{"formula": "In5AlP5Sb", "sg": "#156", "case": "neutral indium antisite on the phosphorus site (site 2 of 5), 48-atom host supercell", "xc": "r²SCAN", "average outward breathing displacement of the defect's nearest neighbours [Å]": 0.163, "largest displacement of a host atom [Å]": 0.200}
{"formula": "NiAg2Cu2Al5", "sg": "#8", "xc": "r²SCAN", "cell length a [Å]": 12.40, "b lattice parameter [Å]": 4.123, "c [Å]": 7.046, "crystallographic density D_x [g/cm^3]": 5.970, "average nearest-neighbour interatomic distance [Å]": 2.487, "interaxial angle β in the conventional cell [deg]": 124.0}
{"formula": "Pd2Au7CuSn6", "sg": "#6", "case": "gold-site silver (site 6 of 7), on 1 of 14 sublattice sites", "xc": "r²SCAN", "remark": "doubtful: the reference from which the result counts may be unsound", "lattice volume change on a per-atom basis [%]": -1.003}
{"formula": "Hf2S3Se", "sg": "#6", "case": "nanosheet, 2L", "xc": "HSE06+D3", "remark": "doubtful", "EA [eV]": 5.01}